Computed values

| formula | symmetry | observed | method | computed band gap E<sub>g</sub> [eV] |
|---|---|---|---|---|
| Ba8Zn7Pt(CO3)8F16 | Pm | - | r²SCAN | 2.25 |
| inverse perovskite SrLiH<sub>3</sub> | #221 | - | DD-r2SCANH with spin-orbit coupling | 3.74 |
| Zn<sub>7</sub>CdSe<sub>8</sub> | #216 | - | TASK | 2.60 |
| TlBiO3 | R3c | - | G0W0 with spin-orbit coupling | 2.44 |
| Sr3TiVO7 | I4mm | - | r2SCAN+U | 0.70 |
| CuGaTeS | Cc | - | HSE06 | 1.69 |
| Pb2Bi2Te5 | P-3m1 | - | HSE06+D3 | 0.81 |
| Rb2WO4 | C2/m | - | HSE06 | 6.17 |
| CaZnO2 | Pnma | - | QSGW | 5.61 |
| SnSe<sub>3</sub> | #11 | - | HSE06 | 0.28 |
| InAsSe | #156 | - | HSE06 | 0.16 |
| NbSeS | Pnma | - | r2SCAN+rVV10 | 0.00 |
| ZnTeO<sub>4</sub> | #13 | - | HSE06 with spin-orbit coupling | 2.89 |
| SnCuNiSb | #51 | - | r²SCAN | 0.00 |
| WBaTeO<sub>5</sub>F<sub>2</sub> | #14 | - | DD-RSH-CAM with spin-orbit coupling | 5.87 |
| Al<sub>2</sub>ZnS<sub>4</sub> | #227 | band gap 3.42 eV (spinel) | r²SCAN | 2.93 |